{"formula": "amorphous InZnO_x (In/Zn = 1/3)", "case": "O atom (of a hydroxyl; neighbours Zn at 1.94 Å (which has 4 O), Zn at 1.97 Å (4 O), Zn at 2.09 Å (4 O); H at 1.015 Å; 1.02 Å from the defect) at interstitial H (charge +1; as a hydroxyl; nearest metals Zn at 2.4 Å, Zn at 2.5 Å, Zn at 2.5 Å, Zn at 2.5 Å and In at 2.6 Å), broadened by 1 eV, energy scale aligned to the experimental peak of ZnO", "xc": "r2SCAN with half a core hole", "remark": "not checked against measurements; a learned potential made the glass", "O K-edge σ_abs at peak 1 of 3 [Mb]": 1.22, "peak absorption cross section at the oxygen K edge (2nd peak out of 3) [Mb]": 1.09, "O K-edge absorption cross section at the 3rd of 3 peaks [Mb]": 0.64}
{"formula": "bare amorphous InGaZnO4", "case": "C atom (bonded to 3 H and N; one of 10 alike) of intact adsorbed Ta(NMe2)5, coverage 0.86 per nm²", "xc": "PBEsol ΔSCF on r2SCAN+rVV10 geometries", "remark": "not checked against measurements; one small patch, and a learned potential made the glass; partly dissociated, with a bond stretched by over 18%; at best metastable, as a reacted form is lower; a bond of the surface opens", "core-level C 1s binding-energy shift (relative to C bonded to 3 H and N in gaseous Ta(NMe2)5) [eV]": 0.56}
{"formula": "alpha-Si3N4", "case": "selenium substituting for nitrogen (SeN), Wyckoff position 6c, coordinated by 3 Si at an average distance of 1.73 Å", "xc": "r2SCAN", "number of unpaired electrons in the +1 charge state": 0.0, "number of unpaired electrons in the -1 charge state": 0.0, "number of unpaired electrons in the -2 charge state": 1, "number of unpaired electrons in the -3 charge state": 0.0, "Se local moment for q = -2 (PAW sphere) [μB]": 0.10}
{"formula": "amorphous In-Ga-Zn oxide (In:Ga:Zn = 1:3:6)", "case": "Zn atom (with a share of the trapped electrons; neighbours O at 1.91 and 1.97 Å; nearest metal In at 2.61 Å; 3.76 Å from the defect) at interstitial H (charge -1; as a hydroxyl; nearest metals Zn at 2.4 Å, Zn at 2.4 Å, Zn at 2.6 Å, Ga at 2.7 Å and Ga at 2.8 Å)", "xc": "HSE06 on r2SCAN geometries", "remark": "such values missed their lab check; a learned potential made the glass; metals trap two of the electrons, and in HSE06 such forms are almost never as stable as charge +1; includes a lasting rearrangement of the glass", "⁶⁷Zn NMR quadrupolar coupling parameter C_Q [MHz]": 42.4, "EFG asymmetry parameter η": 0.38}
{"formula": "cobalt–ruthenium neutral-atom pair in isolation", "case": "lowest-energy electronic state found", "xc": "scalar-relativistic r2SCAN", "E_HOMO at R = 0.3 Å [eV]": -3.91, "E_HOMO at R = 0.35 Å [eV]": -4.23, "E_HOMO at R = 0.4 Å [eV]": -4.80, "E_HOMO at R = 0.45 Å [eV]": -4.93, "E_HOMO at R = 0.5 Å [eV]": -4.77, "E_HOMO at R = 0.6 Å [eV]": -4.57}
{"formula": "the gas-phase reaction PCl2(NCO) → PCl2 + NCO", "xc": "a collision-limit estimate on ωB97M-V//PBE0-D3(BJ)", "remark": "not checked against measurements", "common logarithm of an upper bound on the high-pressure-limit rate constant in s⁻¹ at 200 °C": -20.3, "common logarithm of an upper bound on the high-pressure-limit rate constant in s⁻¹ at 300 °C": -13.6, "common logarithm of an upper bound on the high-pressure-limit rate constant in s⁻¹ at 400 °C": -8.9}
{"formula": "amorphous In-Ga-Zn oxide (In:Ga:Zn = 2:2:1)", "case": "Zn atom (bonded to 4 O; 2.60 Å from the defect) at interstitial H (charge +1; as a hydroxyl; nearest metals Zn at 2.3 Å, In at 2.5 Å, Zn at 2.6 Å, In at 2.6 Å and In at 2.8 Å)", "xc": "r2SCAN", "remark": "such values missed their lab check; a learned potential made the glass", "⁶⁷Zn NMR quadrupolar coupling parameter C_Q [MHz]": 28.0, "EFG asymmetry parameter η": 0.62}
{"formula": "one excess Cs atom in hydrogenated a-SiN at 20 at.% H", "case": "charge q = +1, E_F − E_VBM = E_g/2, mean of the per-cell minimum-energy sites", "xc": "HSE06 on r2SCAN geometries", "remark": "not checked against measurements; the glass is a bond-switching model; the glass settled further in some cells; the guest binds to a flaw of the glass in some cells", "insertion energy relative to an isolated Cs atom [eV]": -1.33}
{"formula": "molybdenum silicide (MoSi2)", "sg": "I4/mmm, no. 139", "case": "(211) surface plane, outer planes as cut: Si/Mo/Si/Si at depths of 0.0/0.5/0.9/1.4 Å, axes: 3.2 × 3.2 × 7.9 Å", "xc": "rev-vdW-DF2", "remark": "not checked against measurements", "surface energy σ [J/m²]": 2.51}
{"formula": "face-centred cubic rhodium (100) with 7.8 × 10¹⁸ oxygen atoms per m², deposited randomly and annealed", "case": "2-sample average, 116 Å² lateral cell", "xc": "r2SCAN", "mean Rh-O bond length between added atoms and substrate [angstrom]": 2.01}
{"formula": "Ti2N", "sg": "P42/mnm", "case": "Au on N's site, rich limits set by the pure elements or spontaneous vacancies, ignoring other compounds", "xc": "PBEsol on r2SCAN geometries", "remark": "not checked against measurements", "heat of solution of bulk gold at the Ti-rich limit [eV]": 3.83, "heat of solution of bulk gold at the N-rich limit [eV]": 8.25}
{"formula": "uncovered W(110) vs. NH2/NH-terminated amorphous Si3N4 (4.3 and 4.3 per nm² respectively)", "case": "initial uptake of W(CO)6 with no inhibitor, 10 Pa precursor partial pressure", "xc": "transition-state theory on rev-vdW-DF2//r2SCAN+rVV10 (no better than guessing on published processes)", "remark": "this method missed its lab check on sticking probabilities; first steps on ideal surfaces, not a film's selectivity; one patch of a glass that a learned potential made; the slab has a lower form; this approach missed its lab check on selectivity; uptake on W(110) may be too high", "log10(R_W(110)/R_Si3N4) for uptake at 150 °C": 14.3, "log10(R_W(110)/R_Si3N4) for uptake at 250 °C": 12.6, "log10(R_W(110)/R_Si3N4) for uptake at 350 °C": 11.8}
{"formula": "loss of one F atom from adsorbed AlCl2F to the Al/Ir-terminated IrAl(110) surface, leaving AlCl2* and F*", "xc": "rev-vdW-DF2", "remark": "the saddle is mainly another motion than the bond's breaking", "Al-F bond length in the transition state (breaking bond) [angstrom]": 3.95, "modulus of the imaginary harmonic frequency of the transition structure on a rigid slab [cm^-1]": 20, "net Bader charge of the adsorbate at the transition state [e]": -0.30, "ZPE correction to the forward barrier [eV]": -0.02}
{"formula": "(11-20)-cut slab of B4 (wurtzite, P63mc) ZnO with 10 cationic layers and vacuum on both sides", "case": "with 4 adsorbed H2O per face in a 29 Å² surface unit cell", "xc": "r2SCAN+rVV10", "remark": "not checked against measurements", "mean Bader charge q_B of surface H2O ligands bound to 1 metal centre [e]": -0.01}
{"formula": "amorphous Al2O3 with 7.2 OH per nm²", "case": "reaction O-H* + MoCp2H2 → O-MoH2(C5H5)* + CpH (MoCp2H2 = bis(cyclopentadienyl)dihydridomolybdenum) at a full inhibitor layer of (dimethylamino)trimethylsilane (bound by SiMe3(NMe2) + H* → SiC3H9* + C2H7N; 2.7 per nm²), less one molecule per cell,, 1.11 nm² cell", "xc": "HSE06-D3(BJ)//r2SCAN+rVV10", "remark": "not checked against measurements; one patch of a glass that a learned potential made; the slab has a lower form", "transition-state level, with the zero of energy at the separated reactants [eV]": 1.44, "E_TS − E_IS, with the adsorbed state as initial state (IS) [eV]": 2.46, "shift of the transition-state energy by the inhibitor, inhibited less uninhibited surface, each at its best site [eV]": 0.79, "ΔE_rxn (separated reactants → adsorbed products) [eV]": 0.65, "reaction energy between isolated reactants and isolated products [eV]": 0.70}
{"formula": "lanthanum copper antimonide (LaCuSb2)", "sg": "P4/nmm, no. 129", "case": "r2SCAN lattice parameters and atomic positions", "xc": "r2SCAN + SOC + Boltzmann transport with a constant mean free path", "remark": "the same calculation in r2SCAN missed its lab check; without dispersion, so weakly bound layers or chains may lie too far apart; the mean Hall coefficient's sign depends on the scattering that is assumed; so anisotropic that a polycrystal's value can lie far from the mean", "ordinary low-field Hall coefficient R_H for B ∥ a at 295 K (negative for electrons) [×10⁻¹⁰ m³/C]": 9.85, "ordinary Hall coefficient R_0 in the low-field limit (T = 295 K, H ∥ c, negative for electrons) [×10⁻¹⁰ m³/C]": 4.12, "ordinary Hall effect (OHE) coefficient averaged over orientations at 295 K (weak field, negative for electrons) [×10⁻¹⁰ m³/C]": 7.94}
{"formula": "wz-GaN:Mg,Si with 8.33% Mg and 8.33% Si as percentages of all cation sites", "case": "stress-free, Ga40Mg4Si4N48 SQS supercell, one configuration, monodomain", "xc": "LDA", "remark": "not checked against measurements", "elastic modulus C11 [GPa]": 353, "elastic modulus C12 [GPa]": 135, "elastic modulus C13 [GPa]": 101, "elastic modulus C33 [GPa]": 384, "elastic modulus C44 [GPa]": 93}
{"formula": "Ru(Me-amd)2(CO)2 adsorbed on Ru(0001) precovered with 12.6 Si per nm²", "case": "1.59 nm² cell, Me-amd: N,N'-dimethylacetamidinate", "xc": "r2SCAN+rVV10//rev-vdW-DF2", "remark": "the same calculation in rev-vdW-DF2 missed its lab check on clean surfaces; the surface itself rearranges; an adsorbed state may be short-lived; the layer has a lower arrangement that the search missed; the search may have missed a lower arrangement of the layer; it binds differently on the clean surface", "change in E_ads with respect to the pristine surface (positive = less strongly bound) [eV]": 3.29}
{"formula": "gas-phase reaction GeF4 → GeF3 + F", "xc": "PBE0-D3(BJ)", "d(Ge-F) to the leaving ligand in the reactant [angstrom]": 1.686, "overall Wiberg-Mayer bond order between the leaving ligand and the rest of the complex": 0.72, "relaxed force constant of the bond that breaks [N/m]": 540, "Σq_Bader over the atoms of the leaving ligand, reactant state [e]": -0.68, "unrelaxed electronic dissociation energy [kJ mol⁻¹]": 511}
{"formula": "rutile GeO2", "sg": "P42/mnm, no. 136", "case": "vacancy–nitrogen complex (VO–NO), charge +2, spin 1/2, about C2v symmetry, nucleus: O with 3 Ge at 1.87 to 1.93 Å, 2.77 Å from the atom with the most spin, mean of 4 alike", "xc": "HSE06", "smallest-magnitude principal value of the ¹⁷O hyperfine tensor [MHz]": 0.95, "¹⁷O principal hyperfine coupling constant (middle by magnitude) [MHz]": 1.21, "largest-magnitude principal value of the ¹⁷O hyperfine tensor [MHz]": -4.14, "core spin-polarisation contribution to A_iso(¹⁷O) [MHz]": 1.04}
{"formula": "Mo(110)/Ta3SiN2/Mo(110) heterostructure with bcc Mo and a melt-and-quench Ta3SiN2 layer of about 10 Å", "case": "lowest-energy structure of 3 small-cell samples, stack written from bottom to top, close-packed directions parallel", "xc": "LAK + Landauer transport", "remark": "the same calculation in r2SCAN missed its lab check on sharp joins of pure metals; a learned potential made the glass", "resistance-area product [fΩ m²]": 3.99, "mean electron reflectivity [%]": 81.6, "areal Landauer conductance [×10¹⁵ S/m²]": 0.2048}
{"formula": "molecular O2 trapped interstitially in an amorphous In/Ga/Zn oxide, In:Ga:Zn = 3:1:2", "case": "site bordering a void, geometry at charge 0: spin-triplet O2, both O atoms without metal bonds", "xc": "r2SCAN", "remark": "a learned potential made the glass; not checked against measurements, and a related check on crystals missed; one site in one model; includes a lasting rearrangement of the glass; in a larger cell the conduction band may take its electrons", "effective U of the defect [eV]": 0.97}
{"formula": "amorphous In-Ga oxide (In:Ga = 1:5)", "case": "O atom (bonded to 3 Ga; 3.54 Å from the defect) at interstitial H (charge -1; as a hydroxyl; nearest metals Ga at 2.6 Å, Ga at 2.6 Å, Ga at 2.7 Å, Ga at 2.8 Å and Ga at 2.8 Å)", "xc": "LAK on r2SCAN geometries", "remark": "such values missed their lab check; a learned potential made the glass; metals trap two of the electrons, and in HSE06 such forms are almost never as stable as charge +1; includes a lasting rearrangement of the glass", "electric quadrupole coupling constant C_Q of the O-17 nucleus [MHz]": 4.42}
{"formula": "m-Hf0.5Zr0.5O2 (111) slab in vacuum (P21/c, 5 cation layers)", "case": "ordered in alternate Hf and Zr planes, both in-plane lattice constants strained by -3%, zero adsorbate coverage", "xc": "r2SCAN+rVV10", "remark": "not checked against measurements", "layer-resolved ECoN, cation layer 1 from the higher-E_vac surface": 5.5, "layer-resolved ECoN, cation layer 2 from the higher-E_vac surface": 6.5, "layer-resolved ECoN, cation layer 3 from the higher-E_vac surface": 6.5, "layer-resolved ECoN, cation layer 4 from the higher-E_vac surface": 6.5, "layer-resolved ECoN, cation layer 5 from the higher-E_vac surface": 5.5}